Simulation summary

compound & space group & case & functional & result \\
\hline
orthorhombic Si1 Ti1 & Cmcm, no. 63 & - & N12-SX & electronic DOS in a window of about ±0.2 eV centered on the Fermi energy 0.230 states/eV per atom; Fermi velocity averaged over the Fermi surface 4.446 10⁵ m/s \\
rhombohedral Nb4 W1 & R3̄m, no. 166 & - & optB88-vdW & volume 17.6 A^3/atom \\
rhombohedral C3 Ti2 Zr2 & R3̄m, no. 166 & - & PBEsol & softest optical mode frequency at q = 0 (negative if unstable) 121.5 1/cm; phonon-limited basal-plane resistivity at room temperature 47.48 uOhm cm; phonon-limited resistivity along the c axis at room temperature 116.4 uOhm cm; λe-ph 0.542; electronic mean free path at room temperature 4.254 nm \\
tetragonal Ir1 Sc1 Si3 & I4mm, no. 107 & in the YIrSi₃ lattice & HSE06 & softest optical mode frequency at q = 0 (negative if unstable) 58.41 1/cm \\